DFT results

Compound	System	Functional	Remark	Result
wurtzite AlN	diffusion of the Zr(Al)-Vac(Al) complex, path: the lowest for long-range travel, charge -2	HSE06	a rival form or path lies close; not checked against measurements	lowest principal component of the activation elastic dipole tensor, transition state minus the orientation average of the ground state (positive if the crystal expands) -6.7 eV; intermediate principal value of the saddle-point elastic dipole tensor relative to the orientation-averaged ground state (positive = expansive) -0.3 eV; highest principal value of the activation elastic dipole tensor (saddle point minus orientation-averaged ground state, positive for expansion) 16.1 eV
rock salt GaN with Zn on 16.7% of the cation sites and Hf on 16.7% of the cation sites	stress-free, one quasi-random Ga32Zn8Hf8N48 cell	HSE06 on r2SCAN+rVV10 geometries	not checked against measurements	VBM relative to wurtzite, aligned at the anions -0.01 eV; CBM offset from the wurtzite phase with alignment at the anions 0.05 eV
single adatom of Cu on the Rh(111) substrate capped with one pseudomorphic Ru layer	-	transition-state theory on PBEsol	not checked against measurements; the added element's arrangement is assumed; only a scale, as the barrier is under 3 kT	per-path rate constant for hopping in the lowest-barrier direction at 250 °C 1.4e+11 s⁻¹; per-path rate constant for hopping in the lowest-barrier direction at 400 °C 2.6e+11 s⁻¹
amorphous Ga-Zn oxide (Ga:Zn = 5:1)	O atom (bonded to 2 Ga and 1 Zn; 3.02 Å from the defect) at an O vacancy (charge +2; the missing O was bonded to 2 Ga and 2 Zn; nearest metals Ga at 2.2 Å, Ga at 2.4 Å, Zn at 2.5 Å, Zn at 2.7 Å and Ga at 3.0 Å)	LAK on r2SCAN geometries	such values missed their lab check; a learned potential made the glass; includes a lasting rearrangement of the glass	¹⁷O quadrupole coupling C_Q (eQV_zz/h) 5.04 MHz